Simulation summary

compound & case & theory & remark & result \\
\hline
clean β-Si$_{3}$N$_{4}$(0001) slab & Si atom (bonded to H and 3 C) of intact adsorbed SiHMe3, 0.67 nm⁻² coverage & r²SCAN ΔSCF on r²SCAN+rVV10 geometries & its lab check passed, but had no case like this; the surface is metastable, as it has a lower form; at best metastable, as a reacted form is lower & Si 2p3/2 binding energy (referenced to the vacuum level of the adsorbate-free surface, calibrated to one measured line) 106.86 eV; binding energy offset of the silicon 2p3/2 photoemission peak from the substrate's own peak 0.05 eV; Si 2p3/2 initial-state shift vs. the substrate line -0.10 eV; relaxation contribution to the Si 2p3/2 chemical shift with respect to the substrate peak 0.15 eV \\
gaseous TiEtCl2 & name: dichloro(ethyl)titanium & binary-encounter-Bethe (BEB) theory on Hartree-Fock orbitals with an ωB97M-V threshold & not checked against measurements & electron-impact ionisation rate coefficient for Maxwellian electrons at kT = 2 eV 3.4e-16 m³/s \\
α-GeSe & selenium-site bismuth (BiSe), chemical potentials referenced to the elemental phases & rev-vdW-DF2 with HSE06 band edges & not checked against measurements & formation energy with the Fermi level at midgap 1.61 eV; stable charge state q at midgap E$_{F}$ -1 e \\
non-crystalline Ga$_{2}$O$_{3}$ & O atom (bonded to 3 Ga at 1.84 to 1.87 Å), quenched structure 6, no defects & LAK on r²SCAN geometries & such values missed their lab check; a learned potential made the glass & ¹⁷O quadrupole coupling C_Q (eQV_zz/h) 4.75 MHz \\
amorphous Ga-Zn oxide (Ga:Zn = 2:1) & O atom (bonded to 1 Ga and 2 Zn; 3.86 Å from the defect) at an O vacancy holding two H (charge +2; as one H on metal and a hydroxyl; the missing O was bonded to 2 Ga and 1 Zn; nearest metals Ga at 1.8 Å, Ga at 1.9 Å, Zn at 3.2 Å, Ga at 3.4 Å and Ga at 3.5 Å) & DFT-r2SCAN & not checked against measurements; a learned potential made the glass; without the cell's charged background, about 0.2 eV higher per unit of positive charge; with the core hole its sign may differ & initial-state O 1s binding energy relative to the average for oxygen in the defect-free film -0.13 eV; initial-state chemical shift of the O 1s XPS binding energy from the same atom's defect-free value 0.11 eV \\
bare Pnma-NiSi(010) (shortest cell edge along b) & C atom (bonded to 3 F and C; one of 2 alike) of intact adsorbed hexafluoroacetylacetone (enol), 0.89 nm⁻² coverage & r²SCAN ΔSCF on r²SCAN+rVV10 geometries & not checked against measurements; the thin slab distorts; the surface is metastable, as it has a lower form & core-level C 1s binding-energy shift (relative to C bonded to 3 F and C in gaseous Hhfac, a mean over 2 such atoms, after adding the adsorbate-free surface's work function) -2.34 eV; initial-state part of the C 1s shift (relative to C bonded to 3 F and C in gaseous Hhfac, a mean over 2 such atoms, after adding the adsorbate-free surface's work function) -0.22 eV; final-state (screening) part of the C 1s shift (relative to C bonded to 3 F and C in gaseous Hhfac, a mean over 2 such atoms, after adding the adsorbate-free surface's work function) -2.12 eV \\
one Ar atom on free-standing monolayer 1H-MoS2 with a vacancy of one Mo and three of its S neighbours (cut from the upper face) & - & rev-vdW-DF2 on r²SCAN+rVV10 geometries & r2SCAN+rVV10 missed its lab check on the few such cases measured; the defect has reconstructed, with an atom moved to another site; partly strain, at r2SCAN+rVV10's lattice constant & ΔE (free gas → permeation TS) 4.07 eV; E$_{b}$ for crossing the sheet from the upper-side physisorption well 4.18 eV; overall permeation barrier measured from the well inside the opening 4.20 eV \\
initially bare α-MoO3(010), after adsorbing 5.4 HCl per nm² & 1.29 nm² cell & r²SCAN+rVV10 & a rebuilt layer, which a real surface needn't reach; from a provisional projection; the slab may be too thin & ⟨ICOHP⟩ of intact O–Mo back bonds, before modification, surface O sites taking up 1 added H -5.21 eV; mean ICOHP of the intact O–Mo back bonds after modification, for surface O bonded to 1 added H -5.00 eV \\